Formula & Symmetry & Theory & Result \\
\hline
KNaCdO$_{2}$ & C2/m, monoclinic & r2SCAN & conduction-band effective mass 0.40 mₑ \\
Y$_{3}$GeN$_{2}$ & P6$_{3}$/mmc, hexagonal & r2SCAN & absolute value of the nuclear quadrupole coupling constant of nitrogen 0.105 MHz; highest zero-field quadrupole resonance frequency of the N nuclei 0.079 MHz \\
Zr$_{5}$O$_{2}$N$_{5}$ & C2/m, monoclinic & r2SCAN & real part ε$_{1}$ of the complex permittivity for 633 nm light 5.8; imaginary dielectric function ε$_{2}$(633 nm) 3.4 \\
ZrTi$_{2}$Cu$_{2}$Zn$_{2}$ & C2/m, monoclinic & r2SCAN & plasma frequency ω$_{p}$ 2.40 eV; √⟨v_F²⟩ 2.42 ×10⁵ m/s; ρ$_{0}$ × λ 22.1 ×10⁻¹⁶ Ω m²; ω$_{p}$,min 2.25 eV; maximum plasma frequency 2.62 eV; ρλ product along the best axis 18.6 ×10⁻¹⁶ Ω m² \\